DFT results

With r²SCAN, we obtain for a Zn atom (bonded to 4 O; 3.74 Å from the defect) at interstitial H (charge -1; as a hydroxyl; nearest metals Ga at 2.2 Å, Ga at 2.3 Å, Ga at 2.6 Å, Zn at 2.7 Å and Ga at 2.8 Å) in amorphous phase of InGaZnO₄ (270 K/ps quench) (remark: such values missed their lab check; a learned potential made the glass; metals trap two of the electrons, and in HSE06 such forms are almost never as stable as charge +1; includes a lasting rearrangement of the glass) a quadrupole coupling C_Q of ⁶⁷Zn of 13.3 MHz and a field-gradient asymmetry η of 0.45.